First-principles data

compound & symmetry & functional & shear modulus μ [GPa] & elastic modulus (E) [GPa] \\
\hline
Cu2MgTiO4 & No. 15 & r2SCAN & 55 & 147 \\
Sc2TaAgC2 & P63/mmc & r2SCAN & 68 & 174 \\
LaSmGaAlO6 & No. 7 & r2SCAN & 105 & 266 \\
V5W4S & No. 63 & PBEsol & 110 & 287 \\
AlMoSb11As11Te36 & No. 1 & r2SCAN+rVV10 & 16 & 39 \\
BiSbSiO5 & P21 & r2SCAN & 14 & 34 \\
NaHf3N4 & No. 194 & r2SCAN & 106 & 261 \\
BeV2O6 & No. 142 & PBEsol & 16 & 45 \\